Simulation summary

compound; system; functional; remark; result
amorphous phase of In-Ga-Zn-O with 3:2:1 cation stoichiometry; "O atom (of a hydroxyl; neighbours Ga at 1.85 Å (which has 4 O), Zn at 2.18 Å (5 O); H at 0.972 Å; 0.97 Å from the defect) at interstitial H (charge +1; as a hydroxyl; nearest metals Ga at 2.4 Å, Zn at 2.5 Å, Ga at 3.1 Å, In at 3.2 Å and Zn at 3.7 Å)"; LAK with a full core hole on r²SCAN geometries; "such values missed their lab check; a learned potential made the glass"; "E_onset(with defect) − E_onset(without defect) for the same atom's O K-edge absorption 1.98 eV; centre-of-gravity shift of the O K-edge absorption spectrum with respect to the same atom in the defect-free cell 0.75 eV"
amorphous phase of In-Ga-Zn-O with 1:3:6 cation stoichiometry; "O atom (neighbours Ga at 1.86 Å (which has 4 O), Ga at 1.89 Å (4 O), In at 2.17 Å (7 O); 3.36 Å from the defect) at an O vacancy (charge +2; the missing O was bonded to 1 Ga and 2 Zn; nearest metals Zn at 2.3 Å, Zn at 2.4 Å, Zn at 2.9 Å, Ga at 3.0 Å and Ga at 3.1 Å)"; r²SCAN with a full core hole; "such values missed their lab check; a learned potential made the glass; includes a lasting rearrangement of the glass"; "E_onset(with defect) − E_onset(without defect) for the same atom's O K-edge absorption 0.26 eV; centre-of-gravity shift of the O K-edge absorption spectrum with respect to the same atom in the defect-free cell -0.28 eV"
amorphous In-Ga-Zn oxide (In:Ga:Zn = 1:1:2); "O atom (neighbours Zn at 1.87 Å (which has 3 O), Zn at 1.96 Å (4 O), Zn at 1.97 Å (5 O), In at 2.26 Å (5 O); 2.96 Å from the defect) at an O vacancy (charge +2; the missing O was bonded to 1 Ga and 2 Zn; nearest metals Zn at 2.4 Å, Zn at 2.5 Å, Ga at 3.0 Å, Zn at 3.1 Å and Ga at 3.3 Å)"; LAK with a full core hole on r²SCAN geometries; "such values missed their lab check; a learned potential made the glass"; "E_onset(with defect) − E_onset(without defect) for the same atom's O K-edge absorption -0.66 eV; centre-of-gravity shift of the O K-edge absorption spectrum with respect to the same atom in the defect-free cell 0.11 eV"
amorphous InGaO_x (In/Ga = 1/2); "O atom (neighbours Ga at 1.77 Å (which has 4 O), In at 2.13 Å (4 O), In at 2.14 Å (6 O); 2.95 Å from the defect) at an O vacancy (charge 0; the missing O was bonded to 3 Ga; nearest metals Ga at 1.5 Å, In at 2.2 Å, Ga at 2.8 Å, Ga at 2.9 Å and Ga at 3.4 Å)"; LAK with a full core hole on r²SCAN geometries; "such values missed their lab check; a learned potential made the glass"; "E_onset(with defect) − E_onset(without defect) for the same atom's O K-edge absorption -0.21 eV; centre-of-gravity shift of the O K-edge absorption spectrum with respect to the same atom in the defect-free cell 0.13 eV"
amorphous InGaO_x (In/Ga = 2/1); "O atom (of a hydroxyl; neighbours In at 2.15 Å (which has 6 O), In at 2.16 Å (6 O); H at 0.969 Å; 0.97 Å from the defect) at interstitial H (charge +1; as a hydroxyl; nearest metals In at 2.5 Å, In at 2.6 Å, In at 2.8 Å, Ga at 2.9 Å and In at 3.0 Å)"; r²SCAN with half a core hole; "such values missed their lab check; a learned potential made the glass; includes a lasting rearrangement of the glass"; "E_onset(with defect) − E_onset(without defect) for the same atom's O K-edge absorption 1.43 eV; centre-of-gravity shift of the O K-edge absorption spectrum with respect to the same atom in the defect-free cell 0.75 eV"
amorphous GaZnO_x (Ga/Zn = 1/5); "O atom (neighbours Ga at 1.82 Å (which has 4 O), Zn at 1.93 Å (4 O), Zn at 1.96 Å (3 O); 2.5 Å from the defect) at an O vacancy (charge 0; the missing O was bonded to 1 Ga and 3 Zn; nearest metals Zn at 1.5 Å, Zn at 1.6 Å, Zn at 1.6 Å, Ga at 2.6 Å and Zn at 3.2 Å)"; LAK with a full core hole on r²SCAN geometries; "such values missed their lab check; a learned potential made the glass"; "E_onset(with defect) − E_onset(without defect) for the same atom's O K-edge absorption -0.60 eV; centre-of-gravity shift of the O K-edge absorption spectrum with respect to the same atom in the defect-free cell 0.06 eV"
amorphous InGaO_x (In/Ga = 1/5); "O atom (neighbours Ga at 1.86 Å (which has 4 O), Ga at 1.92 Å (5 O), In at 2.12 Å (5 O); 3.59 Å from the defect) at an O vacancy (charge 0; the missing O was bonded to 1 In and 2 Ga; nearest metals Ga at 1.5 Å, In at 1.8 Å, Ga at 2.3 Å, Ga at 3.2 Å and Ga at 3.4 Å)"; r²SCAN with a full core hole; "such values missed their lab check; a learned potential made the glass"; "E_onset(with defect) − E_onset(without defect) for the same atom's O K-edge absorption -0.26 eV; centre-of-gravity shift of the O K-edge absorption spectrum with respect to the same atom in the defect-free cell 0.27 eV"
amorphous GaZnO_x (Ga/Zn = 1/1); "O atom (of a hydroxyl; neighbours Ga at 1.86 Å (which has 4 O), Zn at 2.02 Å (4 O); H at 0.986 Å; 0.99 Å from the defect) at interstitial H (charge +1; as a hydroxyl; nearest metals Ga at 2.3 Å, Ga at 2.3 Å, Zn at 2.4 Å, Ga at 2.7 Å and Zn at 3.0 Å)"; LAK with a full core hole on r²SCAN geometries; "such values missed their lab check; a learned potential made the glass; includes a lasting rearrangement of the glass"; "E_onset(with defect) − E_onset(without defect) for the same atom's O K-edge absorption 1.24 eV; centre-of-gravity shift of the O K-edge absorption spectrum with respect to the same atom in the defect-free cell 0.86 eV"
amorphous phase of In-Ga-Zn-O with 1:2:1 cation stoichiometry; "O atom (neighbours Ga at 1.95 Å (which has 4 O), Ga at 1.95 Å (4 O), In at 2.25 Å (5 O), Zn at 2.32 Å (4 O); 1.58 Å from the defect) at an O vacancy (charge +2; the missing O was bonded to 1 In, 1 Ga and 1 Zn; nearest metals Ga at 1.9 Å, Zn at 2.1 Å, In at 3.0 Å, In at 3.1 Å and In at 3.4 Å)"; LAK with a full core hole on r²SCAN geometries; "such values missed their lab check; a learned potential made the glass; the structure isn't a minimum in HSE06; includes a lasting rearrangement of the glass"; "E_onset(with defect) − E_onset(without defect) for the same atom's O K-edge absorption 0.27 eV; centre-of-gravity shift of the O K-edge absorption spectrum with respect to the same atom in the defect-free cell -0.37 eV"
amorphous In-Zn oxide (In:Zn = 1:1); "O atom (neighbours Zn at 1.93 Å (which has 4 O), Zn at 2.04 Å (4 O), In at 2.21 Å (5 O), In at 2.47 Å (6 O); 2.46 Å from the defect) at an O vacancy (charge 0; the missing O was bonded to 2 In and 2 Zn; nearest metals Zn at 1.7 Å, In at 1.8 Å, In at 2.1 Å, Zn at 2.3 Å and Zn at 3.0 Å)"; r²SCAN with half a core hole; "such values missed their lab check; a learned potential made the glass"; "E_onset(with defect) − E_onset(without defect) for the same atom's O K-edge absorption -0.19 eV; centre-of-gravity shift of the O K-edge absorption spectrum with respect to the same atom in the defect-free cell -0.28 eV"
amorphous InZnO_x (In/Zn = 1/2); "O atom (neighbours Zn at 1.91 Å (which has 3 O), Zn at 1.95 Å (4 O), Zn at 2.00 Å (4 O), Zn at 2.07 Å (5 O); 2.73 Å from the defect) at an O vacancy (charge 0; the missing O was bonded to 1 In and 3 Zn; nearest metals In at 1.9 Å, Zn at 2.0 Å, Zn at 2.5 Å, Zn at 2.6 Å and Zn at 3.3 Å)"; r²SCAN with half a core hole; "such values missed their lab check; a learned potential made the glass; the structure isn't a minimum in HSE06; includes a lasting rearrangement of the glass"; "E_onset(with defect) − E_onset(without defect) for the same atom's O K-edge absorption -0.06 eV; centre-of-gravity shift of the O K-edge absorption spectrum with respect to the same atom in the defect-free cell -0.01 eV"
amorphous phase of In-Ga-Zn-O with 2:3:1 cation stoichiometry; "O atom (neighbours Ga at 2.02 Å (which has 5 O), In at 2.11 Å (4 O), In at 2.14 Å (5 O); 2.54 Å from the defect) at an O vacancy (charge 0; the missing O was bonded to 2 In and 2 Ga; nearest metals Ga at 1.6 Å, In at 2.0 Å, In at 2.2 Å, Ga at 2.2 Å and Zn at 3.5 Å)"; r²SCAN with a full core hole; "such values missed their lab check; a learned potential made the glass"; "E_onset(with defect) − E_onset(without defect) for the same atom's O K-edge absorption -0.22 eV; centre-of-gravity shift of the O K-edge absorption spectrum with respect to the same atom in the defect-free cell -0.01 eV"
amorphous phase of In-Ga-Zn-O with 2:2:1 cation stoichiometry; "O atom (of a hydroxyl; neighbours In at 2.32 Å (which has 6 O), In at 2.34 Å (5 O), In at 2.35 Å (6 O); H at 0.989 Å; 0.99 Å from the defect) at interstitial H (charge +1; as a hydroxyl; nearest metals In at 2.7 Å, Zn at 2.9 Å, In at 3.0 Å, Zn at 3.0 Å and In at 3.0 Å)"; LAK with a full core hole on r²SCAN geometries; "such values missed their lab check; a learned potential made the glass; includes a lasting rearrangement of the glass"; "E_onset(with defect) − E_onset(without defect) for the same atom's O K-edge absorption 1.40 eV; centre-of-gravity shift of the O K-edge absorption spectrum with respect to the same atom in the defect-free cell 1.05 eV"
InGaZnO4 quenched into the amorphous state at 3 K ps⁻¹; "O atom (neighbours Ga at 1.86 Å (which has 4 O), Ga at 1.89 Å (4 O), In at 2.17 Å (4 O); 2.4 Å from the defect) at an O vacancy (charge 0; the missing O was bonded to 2 In and 1 Ga; nearest metals In at 1.4 Å, In at 2.3 Å, Ga at 2.4 Å, In at 3.1 Å and Zn at 3.2 Å)"; LAK with a full core hole on r²SCAN geometries; "such values missed their lab check; a learned potential made the glass"; "E_onset(with defect) − E_onset(without defect) for the same atom's O K-edge absorption -0.37 eV; centre-of-gravity shift of the O K-edge absorption spectrum with respect to the same atom in the defect-free cell 0.17 eV"
amorphous In-Ga-Zn oxide (In:Ga:Zn = 3:1:2); "O atom (neighbours Ga at 1.85 Å (which has 4 O), Zn at 2.00 Å (3 O), In at 2.05 Å (5 O), Zn at 2.42 Å (6 O); 2.78 Å from the defect) at an O vacancy (charge 0; the missing O was bonded to 1 In and 2 Zn; nearest metals Zn at 1.7 Å, Zn at 1.8 Å, In at 1.8 Å, In at 3.2 Å and Ga at 3.5 Å)"; r²SCAN with a full core hole; "such values missed their lab check; a learned potential made the glass"; "E_onset(with defect) − E_onset(without defect) for the same atom's O K-edge absorption -0.17 eV; centre-of-gravity shift of the O K-edge absorption spectrum with respect to the same atom in the defect-free cell -0.14 eV"
a-Ga2O3; "O atom (neighbours Ga at 1.85 Å (which has 4 O), Ga at 1.94 Å (5 O), Ga at 2.05 Å (5 O); 2.5 Å from the defect) at an O vacancy (charge +2; the missing O was bonded to 3 Ga; nearest metals Ga at 2.2 Å, Ga at 2.5 Å, Ga at 2.5 Å, Ga at 3.0 Å and Ga at 3.6 Å)"; r²SCAN with half a core hole; "such values missed their lab check; a learned potential made the glass"; "E_onset(with defect) − E_onset(without defect) for the same atom's O K-edge absorption -0.77 eV; centre-of-gravity shift of the O K-edge absorption spectrum with respect to the same atom in the defect-free cell -0.39 eV"
amorphous phase of In-Ga-Zn-O with 4:2:3 cation stoichiometry; hydroxyl's O at interstitial H (charge +1); LAK with a full core hole on r²SCAN geometries; "such values missed their lab check; a learned potential made the glass; some sites aren't minima in HSE06; some sites include a lasting rearrangement of the glass"; "O K-edge XANES onset energy shift with respect to the same atom in the defect-free host, averaged over the 6 sites where the absorber is bonded to 2 In and 1 Zn 1.93 eV; O K-edge XAS onset shift versus the same atom in the defect-free cell, averaged over 4 sites with 3 In neighbours 2.13 eV; average shift in the center of gravity of the O K-edge absorption spectrum relative to the same atom without the defect (24 sites) 0.96 eV; defect-induced shift of the O K-edge XAS centroid for the same atom (lowest of 24 sites) 0.46 eV; O K-edge absorption centroid shift relative to the same atom without the defect, maximum over 24 sites 1.47 eV"
amorphous InGaO_x (In/Ga = 1/1); "O atom (of a hydroxyl; neighbours Ga at 2.03 Å (which has 5 O), Ga at 2.10 Å (5 O), In at 2.31 Å (6 O); H at 0.971 Å; 0.97 Å from the defect) at interstitial H (charge +1; as a hydroxyl; nearest metals Ga at 2.5 Å, In at 2.6 Å, Ga at 2.6 Å, Ga at 2.7 Å and In at 2.8 Å)"; r²SCAN with a full core hole; "such values missed their lab check; a learned potential made the glass; includes a lasting rearrangement of the glass"; "E_onset(with defect) − E_onset(without defect) for the same atom's O K-edge absorption 1.16 eV; centre-of-gravity shift of the O K-edge absorption spectrum with respect to the same atom in the defect-free cell 0.92 eV"
amorphous In-Ga-Zn oxide (In:Ga:Zn = 2:1:3); "O atom (of a hydroxyl; neighbours Zn at 2.01 Å (which has 4 O), Zn at 2.02 Å (4 O), Zn at 2.04 Å (4 O); H at 0.979 Å; 0.98 Å from the defect) at interstitial H (charge +1; as a hydroxyl; nearest metals Zn at 2.5 Å, Zn at 2.5 Å, In at 2.7 Å, Zn at 2.7 Å and In at 3.0 Å)"; LAK with a full core hole on r²SCAN geometries; "such values missed their lab check; a learned potential made the glass"; "E_onset(with defect) − E_onset(without defect) for the same atom's O K-edge absorption 2.64 eV; centre-of-gravity shift of the O K-edge absorption spectrum with respect to the same atom in the defect-free cell 1.01 eV"
amorphous phase of In-Ga-Zn-O with 10:1:1 cation stoichiometry; "O atom (of a hydroxyl; neighbours In at 2.01 Å (which has 5 O), In at 2.16 Å (6 O), In at 2.49 Å (5 O); H at 1.043 Å; 1.04 Å from the defect) at interstitial H (charge +1; as a hydroxyl; nearest metals In at 2.5 Å, In at 2.6 Å, In at 2.6 Å, In at 2.7 Å and In at 3.2 Å)"; r²SCAN with half a core hole; "such values missed their lab check; a learned potential made the glass"; "E_onset(with defect) − E_onset(without defect) for the same atom's O K-edge absorption 1.75 eV; centre-of-gravity shift of the O K-edge absorption spectrum with respect to the same atom in the defect-free cell 1.67 eV"
amorphous Ga-Zn oxide (Ga:Zn = 2:1); "O atom (neighbours Ga at 1.93 Å (which has 4 O), Ga at 2.01 Å (4 O), Zn at 2.10 Å (4 O), Zn at 2.12 Å (4 O); 2.54 Å from the defect) at an O vacancy (charge +2; the missing O was bonded to 2 Ga and 1 Zn; nearest metals Ga at 2.0 Å, Ga at 2.4 Å, Zn at 2.9 Å, Ga at 3.0 Å and Zn at 3.7 Å)"; r²SCAN with a full core hole; "such values missed their lab check; a learned potential made the glass; includes a lasting rearrangement of the glass"; "E_onset(with defect) − E_onset(without defect) for the same atom's O K-edge absorption 0.29 eV; centre-of-gravity shift of the O K-edge absorption spectrum with respect to the same atom in the defect-free cell -0.29 eV"
amorphous GaZnO_x (Ga/Zn = 1/2); "O atom (neighbours Ga at 1.78 Å (which has 3 O), Zn at 1.94 Å (4 O), Zn at 2.05 Å (4 O); 2.56 Å from the defect) at an O vacancy (charge +2; the missing O was bonded to 1 Ga and 2 Zn; nearest metals Zn at 2.1 Å, Zn at 2.1 Å, Ga at 2.5 Å, Zn at 2.9 Å and Zn at 3.3 Å)"; r²SCAN with half a core hole; "such values missed their lab check; a learned potential made the glass; includes a lasting rearrangement of the glass"; "E_onset(with defect) − E_onset(without defect) for the same atom's O K-edge absorption -0.58 eV; centre-of-gravity shift of the O K-edge absorption spectrum with respect to the same atom in the defect-free cell -0.50 eV"
amorphous phase of In-Ga-Zn-O with 1:4:1 cation stoichiometry; "O atom (neighbours Ga at 1.84 Å (which has 4 O), Ga at 1.95 Å (5 O), Ga at 2.06 Å (5 O); 3.13 Å from the defect) at an O vacancy (charge 0; the missing O was bonded to 1 In, 1 Ga and 1 Zn; nearest metals Ga at 1.5 Å, In at 1.6 Å, Zn at 2.2 Å, Ga at 3.3 Å and Ga at 3.6 Å)"; r²SCAN with a full core hole; "such values missed their lab check; a learned potential made the glass"; "E_onset(with defect) − E_onset(without defect) for the same atom's O K-edge absorption 0.12 eV; centre-of-gravity shift of the O K-edge absorption spectrum with respect to the same atom in the defect-free cell 0.10 eV"
amorphous InGaO_x (In/Ga = 3/1); "O atom (neighbours Ga at 1.91 Å (which has 4 O), Ga at 2.06 Å (5 O), In at 2.24 Å (6 O), In at 2.30 Å (5 O); 2.44 Å from the defect) at an O vacancy (charge 0; the missing O was bonded to 2 In and 1 Ga; nearest metals In at 1.9 Å, In at 2.1 Å, Ga at 2.1 Å, In at 3.4 Å and In at 3.5 Å)"; r²SCAN with a full core hole; "such values missed their lab check; a learned potential made the glass; it may ionize in a larger cell"; "E_onset(with defect) − E_onset(without defect) for the same atom's O K-edge absorption -0.43 eV; centre-of-gravity shift of the O K-edge absorption spectrum with respect to the same atom in the defect-free cell -0.15 eV"